First-principles data

We ran r2SCAN on HSE06 geometries on C$_{N}$-C$_{N}$ in 2H-AlN (charge -1, spin 1/2, about Cs symmetry, nucleus: Al with 3 N at 1.90 to 1.91 Å and 1 C at 1.96 Å, 4.71 Å from the atom with the most spin) (remark: the isotropic part lacks core polarization) and found that its isotropic ²⁷Al hyperfine coupling a is 66.6 MHz and its axial ²⁷Al hyperfine coupling b (A∥ = a + 2b) is 10.2 MHz.